First-principles data

| Crystal | Space group | Functional | Surface energy [J/m2] |
|---|---|---|---|
| orthorhombic Sc2SbS (111) surface | Pnma | r2SCAN+rVV10 | 1.11 |